According to PBEsol, RbKPtF6 (P312) has a formation energy of -2.14 eV per atom.
At the SCAN level, NiGaSn (F-43m) (remark: doubtful: it includes the strain energy of another functional's geometry) shows a formation energy of -0.29 eV per atom.
At the HSE06 level, TiW2NbC2 (Pm) shows a formation energy of -0.47 eV per atom.
According to LDA, Ti3Zn2In (P4/mmm) (remark: doubtful: it includes the strain energy of another functional's geometry) has a formation energy of -0.22 eV per atom.
According to SG4, Mo3Cu (Immm) has a formation energy of 0.27 eV per atom.
At the PET-OMAD-S (machine-learned potential) level, ordered Ge0.4375Si0.5625 (R3m) shows a formation energy of 0.01 eV per atom.
At the LAK level, TiAgAl2 (P4mm) (remark: doubtful: it includes the strain energy of another functional's geometry) shows a formation energy of -0.03 eV per atom.
At the PBEsol level, La3Y3Zn3AlTl2 (Imm2) shows a formation energy of -0.36 eV per atom.
According to HSE06, ordered InAs0.8Sb0.2 (I-4m2) has a formation energy of -0.32 eV per atom.
According to PBEsol, Ti4CoCu3 (P4mm) has a formation energy of -0.15 eV per atom.
According to PET-MAD-S 1.6 (machine-learned potential), Zn7Se2Te5 (R3m) has a formation energy of -0.65 eV per atom.
At the r²SCAN+SOC level, AuIn2 (P4/nmm) (remark: doubtful: it includes the strain energy of another functional's geometry) shows a formation energy of -0.06 eV per atom. In the lab, AuIn2 (Fm-3m) shows a formation enthalpy of -18 kcal/mol (298.15 K).
According to revTPSS, Cr6PdPtN2 (Fm-3m) has a formation energy of -0.21 eV per atom.
At the HSE06 level, VRu3 (Pm-3m) shows a formation energy of -0.11 eV per atom.
According to RPA@r²SCAN, TaIrSi (F-43m) has a formation energy of -0.71 eV per atom.
According to r²SCAN+rVV10, AgCuAl2Se4 (I-42m) has a formation energy of -0.69 eV per atom.
At the rVV10 level, V2CdCl6 (C2/m) (remark: not the ground state) shows a formation energy of -1.33 eV per atom.
At the AM05 level, HfTaCu (P4/nmm) shows a formation energy of -0.07 eV per atom.
At the SOGGA11 level, ordered Hf0.25Zr0.75N (Pmmm) shows a formation energy of -1.86 eV per atom.
According to PBEsol, ordered Nb0.5Ta1.5Ru (Amm2) has a formation energy of -0.26 eV per atom.
At the MS-B86bl level, Ti3Ni2Ga (P4/mmm) shows a formation energy of -0.42 eV per atom.
At the HSE06 level, Cu2ZnGeSe3Te (Cm) shows a formation energy of -0.43 eV per atom.
According to PBEsol, KHf2N3 (P-3m1) has a formation energy of -1.56 eV per atom.
According to r2SCAN, Gd3KNa2S6 (C2/m) has a formation energy of -2.12 eV per atom.